crystal  space group  system  functional  remark  result
Hf4CN3  No. 166  interstitial Cl (Cl_i)  r2SCAN  with one N atom pushed out of its site, with the framework broken  binding energy of a single interstitial Cl atom -6.18 eV
Hg2Ir2O7  Fd-3m  -  r²SCAN+rVV10  -  volume 12 Å3/atom
YRhO3  Pnma  (111) surface  r2SCAN  may be polar  surface energy 2.0 J/m^2
bismuth copper oxytelluride  No. 129  -  r2SCAN  -  volume 20 Å3/atom
FeB-type TiSi  Pnma  interstitial Si  r2SCAN  -  binding energy of a single interstitial Si atom -3.76 eV; effective volume of one added silicon atom 17.5 Å3; M_tot(host cell + one Si atom) − M_tot(host cell) 0.00 Bohr magnetons
Bi2Au2Ba  No. 11  -  r²SCAN+rVV10  -  E_f -0.6 eV/atom
CuAg2PTe4  No. 82  interstitial Mg (Mg_i)  r²SCAN+rVV10, against HSE06's band edges  -  distance of the deepest charge transition level from the closer band edge 0.13 eV
LiTa2N3  Immm  -  r2SCAN  -  E_f -1.3 eV/atom
KAlO2  Pbca  Zn on Al's site  the study of a defect (r²SCAN, along one configuration coordinate)  -  defect luminescence FWHM at 300 K 0.67 eV; defect Huang-Rhys factor S 11.9
Be2PtTa2  No. 127  (111)-oriented surface  r2SCAN  -  surface energy 2.9 J/m^2
VCdO3Cl  No. 62  -  HSE06  -  theoretical smallest direct band-gap energy E_g,dir 4.33 eV; density 4.06 g/cm3; formation energy with respect to competing phases 8 meV per atom
FeCo4Al3  Im-3m  (211) surface  r2SCAN  -  E_vac − E_F 4.6 eV
CO  Pnma  (101) surface  r²SCAN+rVV10  -  surface energy 0.1 J/m^2
h-zirconium ruthenium phosphide  -  -  r2SCAN  -  net spin moment 0.0 μB per atom
InPt2Dy  No. 194  -  r2SCAN  4f moments left out  net spin moment 0.0 μB per atom
Cr5Si  No. 164  -  r2SCAN  -  E_f -0.1 eV/atom